Calculated properties

Calculations on the (0001) surface of BiAs3 [R-3m] (7.3 Å film) with v2-sregTM yield an E_vac − EF of 4.5 eV.
Calculations on Sc2FeC2 [C2/m] with PBEsol yield a density of states within about 0.4 eV of the Fermi energy of 0.617 states/eV per atom, a spin polarization P close to the Fermi level of 7.67 % and a largest on-site spin moment of 0.515 Bohr magnetons.
With LDA, we obtain for BaCaRu3O10 [Cm] a theoretical band gap of 0.0 eV.
Calculations on RhPdAu7 [Imm2] with r2SCAN yield a volume of 17 Å³ per atom.